Simulation summary

DD-PBE0 on HSE06 geometries run on sapphire (Al2O3), arsenic dopant on an aluminum site (As_Al), charge -1, spin 1/2, about C3 symmetry, nucleus: Al with 6 O at 1.87 to 1.98 Å, 3.19 Å from the atom with the most spin (remark: the isotropic part lacks core polarization) finished: ²⁷Al isotropic hyperfine coupling constant = -7.00 MHz, ²⁷Al dipolar hyperfine coupling b (A_∥ = a_iso + 2b) = 0.93 MHz
hybrid DFT (HSE06) run on wurtzite AlN (P63mc), interstitial N, charge 0, spin 1/2, about Cs symmetry, nucleus: Al with 4 N at 1.84 to 1.88 Å, 2.56 Å from the atom with the most spin, mean of 2 alike (remark: the isotropic part lacks core polarization) finished: ²⁷Al isotropic hyperfine coupling constant = 59.1 MHz, ²⁷Al dipolar hyperfine coupling b (A_∥ = a_iso + 2b) = 7.36 MHz